First-principles data

Nb3CsSBr7 in P21/c / HSE06 / theoretical band-gap energy: 0.0 eV
Na2Pd(SeO3)2 in C2/m / HSE06 / theoretical band-gap energy: 3.5 eV
V3Tl2KF12 in R-3m / HSE06 / theoretical band-gap energy: 3.1 eV
TiRbP2O7 in P21/c / r²SCAN+U / theoretical band-gap energy: 1.9 eV
CuZr2 in I4/mcm / r2SCAN / theoretical band-gap energy: 0.0 eV; vs expt.: CuZr2 (I4/mmm): band gap = 0 eV (a metal, no gap)
CuH10C10P2O2I in C2 / HSE06 / theoretical band-gap energy: 3.0 eV
RhRb2Se2 in Immm / HSE06 / theoretical band-gap energy: 1.4 eV
InY2CsSe4 in P-6m2 / HSE06 / theoretical band-gap energy: 1.8 eV
GaMn2C in R3m / r2SCAN / theoretical band-gap energy: 0.0 eV
Sn2CdBr6 in R-3m / HSE06 / theoretical band-gap energy: 2.8 eV
LiBH4·H2O in P21/c / HSE06 / theoretical band-gap energy: 8.0 eV
Zn2RbP3O10 in C2/c / HSE06 / theoretical band-gap energy: 6.3 eV